crystal	symmetry	case	method	remark	result
wurtzite CdTe	-	Ga atom occupying a Cd lattice site, 5.56% Ga-doped	PBEsol0	-	net spin magnetization integrated over the cell 0.999 μ_B; maximum atom-resolved spin moment 0.125 μ_B
ZrNi2	Fd-3m	-	LAK	-	density of states within about 0.4 eV of the Fermi energy 0.866 states/eV per atom
TaSTe	No. 119	neutral missing S atom, supercell size: 24 atoms, reference: pure elements	SevenNet-0 (machine-learned potential)	-	defect formation enthalpy ΔH$_{f}$ 2.81 eV
naquite (FeSi)	-	(001) surface plane, 11.1 Å thin film	rev-vdW-DF2	doubtful	work function Φ 4.81 eV
Sn$_{2}$GeSiO$_{8}$	No. 35	neutral missing O atom (site 4 of 4), supercell size: 24 atoms, reference: pure elements	DFT-PBEsol	-	defect formation enthalpy ΔH$_{f}$ 4.25 eV
NbMoS$_{2}$Se$_{2}$	No. 187	neutral Se on the Mo site, supercell size: 24 atoms, reference: pure elements	rev-vdW-DF2	-	defect formation enthalpy ΔH$_{f}$ 4.88 eV
TiIrO$_{4}$	No. 65	Rh atom occupying an Ir lattice site, substituted fraction x = 1/4	DFT-r2SCAN	-	density of states within about 0.4 eV of the Fermi energy 0.350 states/eV per atom
Y6Sc4InGaN12	C2/m	-	DFT-r2SCAN	-	density ρ 5.587 g/cm^3; mean nearest-neighbour distance 2.270 angstrom; length of lattice vector a 11.62 angstrom; unit-cell parameter b 6.676 angstrom; length of lattice vector c 9.957 angstrom; angle β between the conventional lattice vectors a and c 124.9 °